Calculated properties

r²SCAN-D4//PBE0-D3(BJ) predicts that gaseous IrBr4 (remark: a ground state's spin is unsure) has an energy of the quartet relative to the doublet of -8.5 kJ/mol.